Calculations on the bond-breaking step MoOCl<sub>4</sub>* → MoCl<sub>4</sub>* + oxygen adatom on molybdenum (110) with a preadsorbed NH density of 5.3 nm⁻² (in-plane cell area 1.12 nm²) with RPBE//rev-vdW-DF2 (remark: the layer rearranges into a higher form than its reference, and a lower one may exist; any barrier to entering the layer is left out) yield an energy of the transition state relative to the gas-phase reactant of -3.13 eV. Calculations on the reaction NH3* → NH2* + H* on Ru(0001) precovered with 2.9 PF3 per nm² (1.02 nm² cell) with r2SCAN+rVV10//rev-vdW-DF2 (remark: the same calculation in rev-vdW-DF2 missed its lab check on clean surfaces' barriers; any barrier to entering the layer is left out) yield an energy of the transition state relative to the gas-phase reactant of -0.17 eV.